Computed values

A pair made of germanium on the aluminum site and hafnium on the aluminum site in w-aluminium nitride (charge +1, spin 1/2, about C1 symmetry, nucleus: N with 3 Al at 1.89 to 1.92 Å and 1 Ge at 1.91 Å, 1.91 Å from the atom with the most spin) was studied in hybrid DFT (HSE06) (remark: this charge is never the stable one), where its principal ¹⁴N hyperfine value (smallest in size) equals 41.0 MHz, its principal ¹⁴N hyperfine value (middle in size) equals 41.1 MHz, its principal ¹⁴N hyperfine value (largest in size) equals 54.8 MHz and its core-polarization part of the isotropic ¹⁴N hyperfine coupling equals -3.79 MHz.